First-principles data

MACE-MPA-0 (machine-learned potential) predicts that barium lanthanum titanium oxide (BaLaTi2O6) [P4/mmm] has a formation energy of -3.34 eV/atom. DFT (PBEsol) gives sodium indium gallium oxide (Na3In2GaO6) [P-31m] (-1% [0001] uniaxial strain) a volume of 11.9 Å³/atom. r2SCAN meta-GGA gives Al2In2N3Sb [Pmm2] a computed band gap of 0.00 eV. HSE06 hybrid DFT gives osmium ruthenium iron phosphide (OsRuFe2P8) [C2/m] a computed band gap of 1.25 eV.